compound	symmetry	method	ΔEf [eV atom⁻¹]
hexagonal ScTiMn3Ge	P63mc, #186	PBEsol	-0.4